Within DFT (r2SCAN), NiIr4 in I4/m is found to have a states at Fermi level with spin-orbit coupling of 1.09 per eV per atom and a cohesive energy with spin-orbit coupling of 6.02 eV/atom. Within DFT (r2SCAN), the Y-Ni-Au compound Y₃Ni₂Au in #123 is found to have a states at Fermi level with spin-orbit coupling of 0.66 per eV per atom. Within DFT (r2SCAN), the Mg-In-Sn compound Mg₆InSn₂ in #71 is found to have a states at Fermi level with spin-orbit coupling of 0.43 per eV per atom. Within DFT (r2SCAN), the Co-Pt-Zn compound CoPtZn₆ in #69 is found to have a states at Fermi level with spin-orbit coupling of 0.27 per eV per atom and a cohesive energy with spin-orbit coupling of 2.48 eV/atom.